Calculated properties

At the hybrid DFT (HSE06) level, a two-Si-backed N dangling-bond trap near Si3N4 on polar-face GaN (2.4 Å into the amorphous Si3N4 from interface 2, the N face, (000-1), of GaN against Si3N4, total charge +1, reaction: N-H + H on an anion → bare N + H2) (remark: one path at one site in one model; HSE06 and r2SCAN have different tops; not checked against measurements) shows an energy of the transition state relative to the neutral dangling bond alone, H2 in the gas and a hole at the valence edge of GaN of -0.42 eV.